DFT results

ZnO (zinc monoxide), sodium–sodium defect pair (Na_{Zn}–Na_{Zn}), charge -1, spin 1/2, about Cs symmetry, nucleus: Zn with 4 O at 1.93 to 2.00 Å, 4.59 Å from the atom with the most spin, mean of 2 alike | PBEsol on HSE06 geometries (remark: another electronic state than HSE06's; the isotropic part lacks core polarization) | isotropic ⁶⁷Zn hyperfine coupling a: -2.42 MHz | axial ⁶⁷Zn hyperfine coupling b (A∥ = a + 2b): 0.53 MHz